AgIrS2 [R3m, no. 160] was studied in PET-OMat-S (machine-learned potential) (remark: without LO-TO splitting), where its highest phonon wavenumber at q = 0 (without LO–TO splitting) equals 353 cm⁻¹. Within DFT (PBEsol), BaZnGa2Mg [I-4m2, no. 119] (remark: without LO-TO splitting) is found to have a highest phonon wavenumber at q = 0 (without LO–TO splitting) of 236 cm⁻¹. Within MACE-MPA-0 (machine-learned potential), RuPdNi2Ge2 [P4mm, no. 99] (remark: without LO-TO splitting) is found to have a highest phonon wavenumber at q = 0 (without LO–TO splitting) of 257 cm⁻¹. MgSc2Pd3 [P4/mmm, no. 123] (under uniaxial strain of +3.6% in the [110] direction, other dimensions fixed) was studied in DFT (r2SCAN) (remark: without LO-TO splitting), where its highest phonon wavenumber at q = 0 (without LO–TO splitting) equals 268 cm⁻¹. Within PET-OMAD-S (machine-learned potential), MgCdPt2In2 [P-4m2, no. 115] (under biaxial strain of +2% in the (001) plane) (remark: without LO-TO splitting) is found to have a highest phonon wavenumber at q = 0 (without LO–TO splitting) of 244 cm⁻¹. VTiB2 [Amm2] (at 10 GPa) was studied in hybrid DFT (HSE06) (remark: without LO-TO splitting), where its highest phonon wavenumber at q = 0 (without LO–TO splitting) equals 837 cm⁻¹. NiPtF6 [R-3, no. 148] was studied in hybrid DFT (HSE06) (remark: without LO-TO splitting), where its highest phonon wavenumber at q = 0 (without LO–TO splitting) equals 641 cm⁻¹. Within DFT (r2SCAN), TaIrSn [F-43m, no. 216] (remark: without LO-TO splitting) is found to have a highest phonon wavenumber at q = 0 (without LO–TO splitting) of 197 cm⁻¹.